With LDA, we obtain for a neutral Ge-on-C antisite in Ge3Si2C in P3m1 (54-atom cell, from the pure elements) (remark: doubtful: it includes the strain energy of another functional's geometry) a formation energy of -2.69 eV.